DFT results

At the r²SCAN+D3(BJ)-ATM level, trigonal Cs2 La1 Lu1 S4 (#164) shows a lowest q = 0 optical phonon frequency ν_opt (minus sign if imaginary) of 36.65 cm^-1, a mean electronic dielectric constant ε∞ of 4.608, a directionally averaged long-wavelength refractive index of 2.147 and a ne − no of -0.137.